CoFeCl<sub>3</sub>I [P1, no. 1] was studied in optB88-vdW (remark: doubtful: it includes the strain energy of another functional's geometry), where its enthalpy of formation equals -0.69 eV/atom.
Within DFT (LDA), TiCaSrO<sub>4</sub> [Cmcm, no. 63] (remark: doubtful: it includes the strain energy of another functional's geometry) is found to have an enthalpy of formation of -3.40 eV/atom.
Within DFT (r2SCAN), FeCoAl4O8 [F-43m] (remark: not the ground state) is found to have an enthalpy of formation of -2.71 eV/atom.
Pb<sub>2</sub>Ru [P4/mmm, no. 123] was studied in RPA@r²SCAN, where its enthalpy of formation equals 0.25 eV/atom.
PdAuSn6 [R-3] was studied in MACE-MPA-0 (machine-learned potential), where its enthalpy of formation equals -0.14 eV/atom.
Within PET-OMat-S (machine-learned potential), Al<sub>3</sub>Au<sub>2</sub>In<sub>2</sub>Sb<sub>7</sub> [R3m, no. 160] is found to have an enthalpy of formation of -0.05 eV/atom.
Within DFT-PBEsol, PdAlCl6 [P-1] is found to have an enthalpy of formation of -0.89 eV/atom.
NiIr [Pm-3m, no. 221] was studied in PET-OMat-S (machine-learned potential), where its enthalpy of formation equals 0.14 eV/atom.
Ba3SiCl2 [Immm] was studied in r²SCAN+D3(BJ) (remark: doubtful: it includes the strain energy of another functional's geometry), where its enthalpy of formation equals -1.72 eV/atom.
YMg<sub>2</sub>SbO<sub>6</sub> [R3, no. 146] was studied in DFT-PBEsol, where its enthalpy of formation equals -2.59 eV/atom.
Within SOGGA, Cu<sub>2</sub>NiCo [P-6m2, no. 187] is found to have an enthalpy of formation of 0.09 eV/atom.
Within SevenNet-l3i5 (machine-learned potential), Mo<sub>3</sub>TaSe<sub>7</sub>Te [P3m1, no. 156] (remark: doubtful: it includes the strain energy of another functional's geometry) is found to have an enthalpy of formation of -0.65 eV/atom.